First-principles data

Calculations on the reaction Zr(OCH3)3* + F* + Si(CH3)3(OCH3)(g) → Zr(OCH3)4* + SiF(CH3)3(g) at a top Zr atom (originally bonded to 6 F) on β-ZrF4(-111) (1.80 nm² cell) with RPBE//r2SCAN+rVV10 (remark: not checked against measurements; a state may be metastable) yield a ΔE of ligand uptake of 0.30 eV.

Calculations on the reaction SnBr2* + F* + SiBr4(g) → SnBr3* + SiFBr3(g) at a top Sn atom (originally bonded to 6 F) on SnF4(001) surface (1.65 nm² cell) with r2SCAN+rVV10 (remark: not checked against measurements; a state may be metastable) yield a ΔE of ligand uptake of -0.19 eV.